Computed values

zincblende GaAs was studied in LDA, where its Vickers hardness (empirical model) equals 6.710 GPa, its speed of sound (longitudinal, polycrystalline) equals 5.014 km s⁻¹, its shear sound speed (polycrystalline) equals 2.874 km s⁻¹ and its elastic-constant Debye temperature TD equals 337.6 K. As measured, it has a Vickers hardness of 7.5 GPa (sphalerite, 50 g load), a longitudinal speed of sound of 5.24 km/s, a transverse speed of sound of 3.35 km/s (300 K) and a Debye temperature of 355 K (zincblende).

ScInAlN₃ (space group Cm) was studied in PBE, where its electron effective mass m* equals 0.24 m_e.

ordered WSe₀.₂₅Te₁.₇₅ (space group Pm) was studied in rev-vdW-DF2 (remark: doubtful), where its hole effective mass (harmonic mean over directions) equals 1.452 m_e.

Within PBE+rVV10L, Al2AsPS4Se4 (space group P-4) (2 + 2 superlattice) is found to have a hole effective mass (harmonic mean over directions) of 0.888 m_e.

Within r²SCAN, NbMoSe₄ (space group P6̄m2) is found to have a calculated band gap of 0.00 eV.

In₂GaAs₂Sb (space group P3m1) was studied in PBEsol, where its average volume per atom equals 28.4 Å3/atom.

Within rSCAN, Al₃Sn (space group I4/mmm) (remark: doubtful: it includes the strain energy of another functional's geometry) is found to have an E_f of 0.23 eV atom⁻¹.

InGaAl4P2As4 (space group Pmm2) (1 + 1 superlattice) was studied in PET-OMAD-S (machine-learned potential), where its K0 equals 69 GPa.

Within PET-MAD-S 1.6 (machine-learned potential), Hf₂CN (space group P4/mmm) (3/3 SL) is found to have an average volume per atom of 12.1 Å3/atom.

Within GFN1-xTB (tight binding), ordered AlAs₀.₅P₀.₅ (space group P3m1) (3/3 SL) is found to have an elastic-constant Debye temperature TD of 387.6 K.

ordered Sc₀.₅Al₀.₅N (space group C2/m) was studied in PBE (remark: doubtful: it includes the strain energy of another functional's geometry), where its E_f equals -1.43 eV atom⁻¹.

Within optB88-vdW, a sheet of BiSbSTe2 is found to have a conduction band minimum below the vacuum level of 4.41 eV.